Calculated properties

formula & space group & case & method & result \\
\hline
ScSeS(001) surface & C2/m, monoclinic & 15.1 Å thick film & LDA & EA 4.58 eV \\
Ni3Pb2S2 & R-3m & Mg substituting for Ni, 1 in 12 & AM05 & computed gap between the highest occupied and lowest unoccupied levels 0.000 eV \\